LiNbTcBi [F-43m] (temperature: 300, bands: hse06, carriers: holes, doping: 19) was studied in AMSET without the carriers' screening of phonons (r2SCAN's bands fitted to HSE06's, with spin-orbit coupling), where its Seebeck coefficient calculated with AMSET at 300 K and a hole concentration of 10¹⁹ cm⁻³ equals 297 uV/K, its maximum p-type power factor at 300 K from AMSET equals 42.2 μW/(cm K²), its maximum p-type power factor along the best axis at 300 K from AMSET equals 42.2 μW/(cm K²), its best-to-worst-axis S²σ ratio at 300 K from AMSET, at the hole concentration that maximises the best-axis S²σ equals 1.0 and its figure of merit zT at 300 K and optimal hole doping, using an assumed value of κl equals 0.67.

Ge3Ir2Te3 [No. 148] (temperature: 300, bands: hse06, carriers: holes, doping: 19) was studied in AMSET without the carriers' screening of phonons (r2SCAN's bands fitted to HSE06's, with spin-orbit coupling), where its Seebeck coefficient calculated with AMSET at 300 K and a hole concentration of 10¹⁹ cm⁻³ equals 94 uV/K, its maximum p-type power factor at 300 K from AMSET equals 7.8 μW/(cm K²), its maximum p-type power factor along the best axis at 300 K from AMSET equals 8.2 μW/(cm K²), its best-to-worst-axis S²σ ratio at 300 K from AMSET, at the hole concentration that maximises the best-axis S²σ equals 1.2 and its figure of merit zT at 300 K and optimal hole doping, using an assumed value of κl equals 0.20.